DFT-PBE predicts that the (001) surface of karrooite (MgO$_{5}$Ti$_{2}$) (Cmcm, #63) (15.2 Å film) has a calculated direct band gap of 2.590 eV. When bulk MgO5Ti2 (Cmcm) is measured, the band gap is 3.6 eV (298 K).

MACE-MPA-0 (machine-learned potential) gives the neutral Va$_{\mathrm{Cu}}$ defect in Al$_{4}$CuMn (I422, #97) (24-atom cell, from the pure elements) an E$_{f}$ of 0.79 eV.

DFT-PBEsol predicts that the N$_{\mathrm{O}}$ defect (site 4 of 4) in KNb$_{2}$O$_{6}$Rb (Amm2, #38) (16.7% N) has an average distance from the dopant site to its 2 nearest neighbors of 1.996 angstrom and a volume change per atom of 22.09 %.

DFT (r2SCAN) gives Co2Ni2PtCuAl6 (Pmm2) a near-Fermi-level density of states (DOS, window half-width ≈ 0.4 eV) of 0.286 states/eV per atom, a spin polarization ratio near the Fermi energy of 13.21 % and a largest local magnetic moment (spin contribution) of 0.964 μB.

MS2 predicts that InGa3As4 (P-43m) has a calculated widest DOS gap near the Fermi level E$_{F}$ of 0.487 eV and a calculated E$_{LUMO}$ − E$_{HOMO}$ of 0.487 eV. In the lab, In0.25Ga0.75As (alloy, F-43m) shows a band gap of 1.18 eV (film, strained on GaAs, optical measurement).

DFT-PBEsol gives AgAl$_{5}$Ti$_{2}$ (P2, #3) a near-Fermi-level density of states (DOS, window half-width ≈ 0.4 eV) of 0.674 states/eV per atom.

PW91 predicts that an O$_{4}$TaW(010) slab (Cmmm, #65) (14.2 Å film) (remark: doubtful: it includes the strain energy of another functional's geometry) has a surface energy γ of 1.22 J m⁻².

hybrid DFT (HSE06) predicts that a sheet of PbCdTe2 (P63mc) (1 layer) (remark: doubtful) has an EA of 2.75 eV.